Simulation summary

When a Hf atom (in C2H7Cl2HfN2; bonded to 2 N and 2 Cl, and to 2 O of the surface) of the adsorbed product of the step O-HfCl3* + Me2NNH2 → O-HfCl2(NHNMe2)* + HCl (earlier: HfCl4 binds at O-H and loses Cl as HCl) on α-cristobalite SiO2(101) slab with single (Q3) silanols at a coverage of 4.9 nm⁻² (coverage 0.61 per nm²) is calculated with r²SCAN+rVV10 (remark: the product may have lower forms), the height above the adsorbate-free surface's top heavy atom is 1.3 Å.
We ran DFT-r2SCAN on an In atom (bonded to 6 O; 3.91 Å from the defect) at interstitial H (charge +1; as a hydroxyl; nearest metals Zn at 2.5 Å, In at 2.6 Å, Zn at 2.7 Å, Ga at 2.9 Å and Zn at 2.9 Å) in amorphous oxide with a metal composition of In:Ga:Zn = 2:1:1 (remark: not checked against measurements; a learned potential made the glass; includes a lasting rearrangement of the glass; without the cell's charged background, about 0.2 eV higher per unit of positive charge; with the core hole its sign may differ) and found that its initial-state In 1s binding-energy shift (relative to its element's mean in the defect-free film) is 0.68 eV and its initial-state In 1s binding-energy shift (relative to the same atom without the defect) is 0.11 eV.
When the breaking of the V-O bond in a cluster model of V2O5, VO(OH)2-OVO(OH)2, on reaction with HF2⁻ in the aqueous phase (3 further explicit waters, etchant at 1 mol/L, a path on which the metal first binds the new group) is calculated with r²SCAN-D4/SMD//B3LYP-D4 (remark: this method missed its lab check; the change with temperature is unreliable; the metal has fewer neighbors than in many solids, so may react far more easily than its film; the metal may hold too few waters; ωB97M-V's barriers on metals are below measured ones; forms with a further bridge, which can be much lower, were left out), the log10 of the Eyring rate per bond in s⁻¹ (80 °C, 1 mol/L of etchant) is 8.0.
We ran DFT-HSE06 on Ge_Si-Vac_C in 4H-SiC in No. 186 (on the hexagonal site of Si and the quasi-cubic site of C, net spin 1 μB at charge +1 and 0 μB at charge 0) (remark: such barriers missed their lab check, and real ones can be far lower) and found that its Marcus capture barrier (electron capture at charge +1) is 0.22 eV, its classical capture barrier from the configuration-coordinate curves (hole capture at charge 0) is 0.55 eV and its Marcus capture barrier (hole capture at charge 0) is 0.43 eV.
We ran RPBE//rev-vdW-DF2 on the reaction Ru(EtCp)2* → Ru(cyclo[C(CHCH3)CHCHCHCH])(EtCp)* + H* on Al-terminated RuAl(100) precovered with 1.9 CH3CH(CH2)CH3 per nm² (1.61 nm² cell) and found that its energy of the transition state less that on the clean surface, both relative to the gas is 0.03 eV.
When P42/nmc tetragonal ZrO2 containing 6.25% strontium and 6.25% molybdenum on the metal sites (stress-free, one quasi-random Zr28Sr2Mo2O64 cell) is calculated with HSE06 on r²SCAN+rVV10 geometries (remark: not checked against measurements), the theoretical band gap (counting any defect levels) is 3.58 eV.
We ran r²SCAN with semicore states on an In atom (bonded to 6 O at 2.05 to 2.38 Å) in amorphous In2O3 (defect-free, quenched sample 6) (remark: such values missed their lab check, which had only other elements; a learned potential made the glass) and found that its quadrupole coupling C_Q of ¹¹⁵In is -271 MHz.
We ran r²SCAN+rVV10 on the reaction Te-O + NH3 → Te-NH2 + H-O of one molecule with one Te-O bond in a-TeO2 (at one 1.95 Å bond picked for a low transition state, with the attacked Te bonded to 4 O, and the leaving O to 2 Te at an angle of 134° to the bond) (remark: not checked against measurements; a learned potential made the glass) and found that its energy of the molecule beside the bond before it reacts (relative to the free gas and the empty glass) is 0.04 eV.
We ran DFT-HSE06 on a Zn_Hf center in zircon-type HfSiO4 (net spin 0 μB at charge 0 and 1 μB at charge -1, in a metastable form at charge -1) (remark: a lower electronic state was found; one charge is never the lowest (negative U); such energies were too low in their lab check) and found that its vertical emission energy if radiative (electron capture at charge 0) is 1.04 eV and its vertical photoionization energy (hole release from charge 0) is 6.21 eV.
When the nearest metal to an H on metal at an O vacancy holding one H (charge -1; with two electrons trapped on metals) in amorphous oxide with a metal composition of In:Ga:Zn = 10:1:1 is calculated with LAK ΔSCF on r²SCAN geometries (remark: not checked against measurements; a learned potential made the glass; most sites may ionize in a larger cell; some sites aren't minima in HSE06; some sites include a lasting rearrangement of the glass; most sites are probably less stable than at charge +1), the scatter (1σ) of the core-level In 3d binding-energy shift (over 17 sites where that is In) is 0.25 eV.
We ran DD-PBE0 on HSE06 geometries on Ir on Si's site in beta-Si3N4 in P63/m (charge -1, spin 1, about Cs symmetry, nucleus: N with 2 Si at 1.66 Å and 1 Ir at 2.03 Å, 2.03 Å from the atom with the most spin, mean of 2 alike) (remark: the ground state is unsure) and found that its isotropic ¹⁴N hyperfine coupling a is 6.84 MHz, its axial ¹⁴N hyperfine coupling b (A∥ = a + 2b) is 2.15 MHz, its quadrupole coupling eQVzz/h of ¹⁴N is -1.88 MHz and its net spin on the atom (in its Voronoi cell) is 0.147 electrons.
We ran r²SCAN with HSE06 band edges on a Mn_i center in tetragonal BaTiO3 in No. 99 (with the pure elements as reservoirs) (remark: the perfect host is probably unstable at 0 K; a lower state may be missing; not checked against measurements) and found that its formation energy with Fermi level in mid gap is -0.57 eV and its most stable charge with Fermi level in mid gap is 3 e.
We ran DFT-r2SCAN on Ga_Al-Zr_Al in wurtzite AlN in No. 186 (charge +1) and found that its Bader charge of N (one atom 1.2 Å from the defect's centre) is -2.03 e, its Bader charge of N (one atom 2.1 Å from the defect's centre) is -2.20 e, its Bader charge of N (mean over 2 atoms 2.5 Å from the defect's centre) is -2.21 e, its Bader charge of N (mean over 2 atoms 3.2 Å from the defect's centre) is -2.20 e, its Bader charge of N (one atom 3.4 Å from the defect's centre) is -2.20 e and its Bader charge of Al (mean over 2 atoms 3.9 Å from the defect's centre) is 2.42 e.
When an O atom (neighbours Ga at 1.80 Å (which has 4 O), In at 2.09 Å (5 O), In at 2.15 Å (5 O); 3.24 Å from the defect) at an O vacancy (charge +2; the missing O was bonded to 2 Ga and 1 Zn; nearest metals Ga at 1.7 Å, Ga at 2.3 Å, Zn at 2.5 Å, Ga at 3.4 Å and Zn at 3.7 Å) in amorphous oxide with a metal composition of In:Ga:Zn = 2:3:1 (1 eV broadening, energy scale calibrated to ZnO's measured peak) is calculated with LAK with a full core hole on r²SCAN geometries (remark: such values missed their lab check; a learned potential made the glass; includes a lasting rearrangement of the glass), the onset of the O K-edge absorption (where the cross-section reaches 0.25 Mb) is 531.64 eV, the centroid of the O K-edge absorption (over 528 to 548 eV) is 538.43 eV, the peak energy of the O K-edge absorption (1st of 4 peaks) is 533.2 eV, the peak energy of the O K-edge absorption (2nd of 4 peaks) is 536.0 eV, the peak energy of the O K-edge absorption (3rd of 4 peaks) is 540.0 eV and the peak energy of the O K-edge absorption (4th of 4 peaks) is 542.8 eV.
When near-interfacial V_O defect with one N atom added, a-Al2O3 on a-InGaZnO4 (0.7 Å into the amorphous InGaZnO4 from interface 2) is calculated with DFT-HSE06 (remark: one site in one model; the passivant doesn't stay bonded at the defect), the net spin moment (charge state +4) is 1 μB, the length of the N atom's shortest bond, to O (charge state +4) is 1.301 Å, the intrinsic atomic orbital (IAO) charge of the N atom (charge state +4) is 0.11 e and the largest Hirshfeld spin of one atom, on N (charge state +4) is 0.56 μB.
We ran HISS on S on O's site in β-Ga2O3 in C2/m (on the O site with 3 Ga neighbours at a mean 1.91 Å, net spin 0 μB at charge +2 and 1 μB at charge +1) (remark: one charge is never the lowest (negative U); this method missed its lab check) and found that its transition level above valence band (+2/+1) is 2.72 eV and its transition level below conduction band (+2/+1) is 2.67 eV.
When one Si atom on free-standing monolayer 1H-WSe2 with two Se vacancies, one in each face and as close as they can be is calculated with r²SCAN+rVV10 (remark: bonds of the sheet break open; only between two bound sites, not for getting free; leaving the opening costs more), the zero-point correction to the barrier to pass through the sheet from where it lands is -0.01 eV.
When the ligand transfer F* + SiCl(CH3)3 → Cl* + SiF(CH3)3, which hands Cl to a top Al atom (originally bonded to 4 F and 2 O) on amorphous AlOF (1.39 nm² cell) is calculated with transition-state theory on r²SCAN+rVV10 (remark: this method missed its lab check on barriers; one site of one small amorphous model; the starting site has a lower form), the log10 of the rate constant of crossing the barrier in s⁻¹ (from the adsorbed state, 150 °C) is -0.3, the log10 of the rate constant of crossing the barrier in s⁻¹ (from the adsorbed state, 250 °C) is 2.2 and the log10 of the rate constant of crossing the barrier in s⁻¹ (from the adsorbed state, 350 °C) is 3.9.
We ran rev-vdW-DF2 on r²SCAN+rVV10 geometries on the reaction Si-O + CH3OH → Si-OCH3 + H-O of one molecule with one Si-O bond in amorphous organosilicate dielectric (SiCOH) containing one -CH3 group per silicon atom (simulated as Si22C22O33H66) (lowest found in a search over such bonds) (remark: the same calculation in r2SCAN+rVV10 missed its lab check on reaction energies; the glass is a bond-switching model) and found that its reaction energy (from the free gas and the empty glass, negative if favourable) is -0.42 eV.
When gaseous La(SiMe3)Cl2 (name: dichloro(trimethylsilyl)lanthanum) is calculated with G0W0@ωB97X-D3(BJ)//ωB97X-D3(BJ) (remark: not checked against measurements), the binding energy of occupied level 7 (counted from the highest, with levels of like energy grouped) is 13.9 eV, the binding energy of occupied level 8 (counted from the highest, with levels of like energy grouped) is 14.3 eV, the binding energy of occupied level 9 (counted from the highest, with levels of like energy grouped) is 15.1 eV, the binding energy of occupied level 10 (counted from the highest, with levels of like energy grouped) is 15.4 eV, the binding energy of occupied level 11 (counted from the highest, with levels of like energy grouped) is 15.7 eV and the binding energy of occupied level 12 (counted from the highest, with levels of like energy grouped) is 22.3 eV.
We ran DFT-HSE06 on C on Al's site next to Ga on Al's site in alpha-Al2O3 in R-3c (charge +2, spin 1/2, about C1 symmetry, nucleus: Al with 6 O at 1.83 to 1.97 Å, 1.86 Å from the atom with the most spin) (remark: the isotropic part lacks core polarization) and found that its principal ²⁷Al hyperfine value (smallest in size) is -24.4 MHz, its principal ²⁷Al hyperfine value (middle in size) is -27.6 MHz and its principal ²⁷Al hyperfine value (largest in size) is -28.4 MHz.
When N on O's site next to Sr on Zr's site in monoclinic ZrO2 in P21/c (charge +2, spin 1/2, on the O site with 3 Zr at a mean 2.09 Å, about C1 symmetry, nucleus: O with 4 Zr at 2.13 to 2.28 Å, 2.55 Å from the atom with the most spin) is calculated with r²SCAN on HSE06 geometries, the quadrupole coupling eQVzz/h of ¹⁷O is -1.08 MHz and the net spin on the atom (in its Voronoi cell) is 0.020 electrons.
We ran ωB97X-D3(BJ) on the product complex for the gas-phase ligand-exchange reaction RhCl3 + SiH(CH3)3 → RhHCl2 + SiCl(CH3)3 (singlet) and found that its Rh-Cl distance (bond that the reaction breaks) is 2.43 Å, its Rh-Cl Mayer bond order (bond that the reaction breaks) is 0.43, its Si-H distance (bond that the reaction breaks) is 3.62 Å, its Si-H Mayer bond order (bond that the reaction breaks) is 0.00, its Rh-H distance (bond that the reaction forms) is 1.49 Å and its Rh-H Mayer bond order (bond that the reaction forms) is 0.96.
We ran rev-vdW-DF2 on the reaction Si2H6* → 2 SiH3* on Ir(111) precovered with 3.1 acac per nm² (1.61 nm² cell, acac: acetylacetonate) (remark: this method missed its lab check on clean surfaces' barriers; a bond is so stretched that an adsorbate may be little more than its pieces; the layer rearranges into a higher form than its reference, and a lower one may exist; the layer has a lower arrangement that the search missed; the search may have missed a lower arrangement of the layer; the path may rise further; only an estimate, as no saddle converged) and found that its reverse activation barrier from the separately adsorbed products is 3.75 eV.